First-principles data

The (120) face of orthorhombic Cu$_{5}$La$_{6}$Sb$_{8}$ (#17) was studied in r2SCAN, where its surface energy equals 0.93 J/m2.
Within r2SCAN, the (001) face of monoclinic Hf$_{2}$LuN$_{5}$Zr (#8) is found to have a surface energy of 1.49 J/m2.
The (120) face of tetragonal ordered MgIn$_{0.2}$Al$_{1.8}$Te$_{4}$ (#82) was studied in r2SCAN+rVV10, where its surface energy equals 0.59 J/m2.
The (201) face of tetragonal ordered Zr$_{3}$Ge$_{0.5}$Si$_{0.5}$ (#81) was studied in r2SCAN, where its surface energy equals 1.96 J/m2.
The (001) face of tetragonal Ag$_{3}$Mg$_{4}$Tl (#123) was studied in r2SCAN, where its surface energy equals 0.58 J/m2.
Within r2SCAN, the (10-12) face of trigonal Ir$_{2}$P$_{2}$Sr (#154) is found to have a surface energy of 1.34 J/m2.
The (111) face of tetragonal Ba$_{2}$In$_{2}$Pd$_{3}$PtTl$_{2}$ (#115) was studied in r2SCAN, where its surface energy equals 0.76 J/m2.
Within r2SCAN, the (100) face of cubic CaCs$_{6}$Ge$_{8}$ (#205) is found to have a surface energy of 0.21 J/m2.
Within r2SCAN, the (011) surface of NiPd3Si4 (P21/m) (no spin) is found to have a surface energy of 1.44 J/m2.
Within r2SCAN+rVV10, the (100) face of tetragonal ordered HfPtSn$_{0.5}$Ge$_{0.5}$ (#115) (remark: may be polar) is found to have a surface energy of 2.27 J/m2.
The (331) face of cubic Nb$_{3}$Ru (#225) was studied in r2SCAN, where its surface energy equals 2.75 J/m2.
Within r2SCAN, the (011) surface of LiCaLaWO6 (P-1) is found to have a surface energy of 0.84 J/m2.
Within r2SCAN, the (102) face of tetragonal Ir$_{7}$Ta (#123) is found to have a surface energy of 3.45 J/m2.
Within r2SCAN, the (131) surface of Mg2Cu (Fddd) is found to have a surface energy of 1.09 J/m2.
Within r2SCAN+D4, the (101) face of triclinic LiC$_{32}$O$_{4}$N$_{2}$H$_{33}$ (#1) is found to have a surface energy of 0.18 J/m2.
Within r2SCAN, the (103) face of tetragonal Ba$_{8}$Hf$_{3}$O$_{24}$Ta$_{4}$ (#139) (remark: perhaps lowered by a distortion) is found to have a surface energy of 1.36 J/m2.